formula	case	method	remark	result
amorphous multicomponent oxide with In, Ga and Zn cations in a mole ratio of 3:1:1	In atom (bonded to 6 O at 2.11 to 2.47 Å), defect-free, melt-quenched sample 6	r²SCAN with semicore states	such values missed their lab check, which had only other elements; a learned potential made the glass; the sign means little, as η is near 1	quadrupole coupling C_Q of ¹¹⁵In 199 MHz
amorphous multicomponent oxide with In, Ga and Zn cations in a mole ratio of 2:1:3	In atom (bonded to 6 O; 3.33 Å from the defect) at interstitial H (charge -1; as H on metal; nearest metals In at 1.8 Å, Ga at 1.9 Å, Zn at 2.5 Å, Zn at 3.2 Å and In at 3.3 Å)	r2SCAN meta-GGA	such values missed their lab check, which had only other elements; a learned potential made the glass; usually not the lowest form at this charge; includes a lasting rearrangement of the glass	quadrupole coupling C_Q of ¹¹⁵In -192 MHz; field-gradient asymmetry η 0.72
In2O3 in the amorphous phase	In atom (bonded to 6 O; 3.95 Å from the defect) at an O vacancy (charge 0; the missing O was bonded to 4 In; nearest metals In at 1.9 Å, In at 2.1 Å, In at 2.3 Å, In at 2.8 Å and In at 3.9 Å)	HSE06 on r²SCAN geometries	such values missed their lab check, which had only other elements; a learned potential made the glass; the structure isn't a minimum in HSE06; it may ionize in a larger cell	quadrupole coupling C_Q of ¹¹⁵In -158 MHz
amorphous In-Zn oxide (In:Zn = 5:1)	In atom (bonded to 5 O; 2.68 Å from the defect) at interstitial H (charge +1; as a hydroxyl; nearest metals In at 2.6 Å, In at 2.7 Å, In at 2.7 Å, In at 2.8 Å and In at 2.8 Å)	LAK on r²SCAN geometries	such values missed their lab check, which had only other elements; a learned potential made the glass	quadrupole coupling C_Q of ¹¹⁵In 166 MHz
amorphous In-Ga oxide (In:Ga = 3:1)	In atom (bonded to 6 O at 2.12 to 2.19 Å), defect-free, quenched sample 6	r²SCAN with semicore states	such values missed their lab check, which had only other elements; a learned potential made the glass	quadrupole coupling C_Q of ¹¹⁵In 105 MHz
non-crystalline In-Ga oxide of metal composition In:Ga = 1:2	In atom (bonded to 5 O at 2.07 to 2.33 Å), defect-free, melt-quenched sample 3	r²SCAN with semicore states	such values missed their lab check, which had only other elements; a learned potential made the glass	quadrupole coupling C_Q of ¹¹⁵In 299 MHz
amorphous In-Ga-Zn oxide (In:Ga:Zn = 5:1:6)	In atom (bonded to 5 O at 2.06 to 2.65 Å), defect-free, quenched sample 5	LAK on r²SCAN geometries	such values missed their lab check, which had only other elements; a learned potential made the glass	quadrupole coupling C_Q of ¹¹⁵In 287 MHz
amorphous InGaZnO4 generated with a cooling rate of 3 K/ps	In atom (bonded to 5 O at 2.04 to 2.52 Å), defect-free, melt-quenched sample 6	r²SCAN with semicore states	such values missed their lab check, which had only other elements; a learned potential made the glass	quadrupole coupling C_Q of ¹¹⁵In -286 MHz
amorphous multicomponent oxide with In, Ga and Zn cations in a mole ratio of 3:2:1	In atom (bonded to 5 O at 2.07 to 2.30 Å) (the 3rd highest in coupling of 3 such), defect-free, melt-quenched sample 3	LAK on r²SCAN geometries	such values missed their lab check, which had only other elements; a learned potential made the glass	quadrupole coupling C_Q of ¹¹⁵In -268 MHz
amorphous multicomponent oxide with In, Ga and Zn cations in a mole ratio of 2:1:2	In atom (bonded to 6 O; 2.95 Å from the defect) at interstitial H (charge -1; as a hydroxyl; nearest metals Zn at 2.4 Å, Zn at 2.5 Å, In at 2.7 Å, In at 2.9 Å and In at 3.0 Å)	LAK on r²SCAN geometries	such values missed their lab check, which had only other elements; a learned potential made the glass; it may ionize in a larger cell; metals trap two of the electrons, and in HSE06 such forms are almost never as stable as charge +1; includes a lasting rearrangement of the glass	quadrupole coupling C_Q of ¹¹⁵In 224 MHz
amorphous multicomponent oxide with In, Ga and Zn cations in a mole ratio of 2:3:1	In atom (bonded to 5 O; to 6 O without the defect; 2.51 Å from the defect) at an O vacancy (charge +2; the missing O was bonded to 2 In and 1 Ga; nearest metals In at 1.7 Å, Ga at 2.1 Å, In at 2.5 Å, Ga at 2.8 Å and Zn at 3.0 Å)	r2SCAN meta-GGA	such values missed their lab check, which had only other elements; a learned potential made the glass; includes a lasting rearrangement of the glass	quadrupole coupling C_Q of ¹¹⁵In 326 MHz; field-gradient asymmetry η 0.62
amorphous In-Zn oxide (In:Zn = 1:2)	In atom (bonded to 5 O and 1 H; to 5 O without the defect; 1.89 Å from the defect) at interstitial H (charge -1; as H on metal; nearest metals Zn at 1.8 Å, In at 1.9 Å, In at 2.3 Å, Zn at 2.8 Å and Zn at 3.2 Å)	LAK on r²SCAN geometries	such values missed their lab check, which had only other elements; a learned potential made the glass; usually not the lowest form at this charge; includes a lasting rearrangement of the glass	quadrupole coupling C_Q of ¹¹⁵In 242 MHz
amorphous multicomponent oxide with In, Ga and Zn cations in a mole ratio of 1:3:2	In atom (bonded to 6 O; 3.08 Å from the defect) at interstitial H (charge -1; as a hydroxyl; nearest metals Ga at 2.4 Å, Zn at 2.5 Å, In at 2.6 Å, Zn at 2.8 Å and Zn at 2.8 Å)	r2SCAN meta-GGA	such values missed their lab check, which had only other elements; a learned potential made the glass; metals trap two of the electrons, and in HSE06 such forms are almost never as stable as charge +1	quadrupole coupling C_Q of ¹¹⁵In 203 MHz; field-gradient asymmetry η 0.20
non-crystalline In-Ga oxide of metal composition In:Ga = 2:1	In atom (bonded to 5 O; 2.90 Å from the defect) at interstitial H (charge -1; as a hydroxyl; nearest metals Ga at 2.5 Å, In at 2.5 Å, In at 2.9 Å, In at 2.9 Å and Ga at 2.9 Å)	r2SCAN meta-GGA	such values missed their lab check, which had only other elements; a learned potential made the glass; metals trap two of the electrons, and in HSE06 such forms are almost never as stable as charge +1; includes a lasting rearrangement of the glass	quadrupole coupling C_Q of ¹¹⁵In -147 MHz; field-gradient asymmetry η 0.20
amorphous In-Ga oxide (In:Ga = 1:1)	In atom (bonded to 5 O; to 6 O without the defect; 2.25 Å from the defect) at an O vacancy (charge 0; the missing O was bonded to 2 In and 1 Ga; nearest metals Ga at 1.6 Å, In at 2.0 Å, In at 2.3 Å, In at 3.6 Å and In at 3.7 Å)	HSE06 on r²SCAN geometries	such values missed their lab check, which had only other elements; a learned potential made the glass	quadrupole coupling C_Q of ¹¹⁵In -340 MHz
amorphous In-Ga-Zn oxide (In:Ga:Zn = 2:1:1)	In atom (bonded to 5 O; to 6 O without the defect; 3.56 Å from the defect) at an O vacancy holding two H (charge 0; as two H on metals; the missing O was bonded to 1 In, 2 Ga and 1 Zn; nearest metals Ga at 1.7 Å, Zn at 1.8 Å, In at 2.2 Å, Ga at 3.1 Å and In at 3.7 Å)	LAK on r²SCAN geometries	such values missed their lab check, which had only other elements; a learned potential made the glass; the sign means little, as η is near 1	quadrupole coupling C_Q of ¹¹⁵In 170 MHz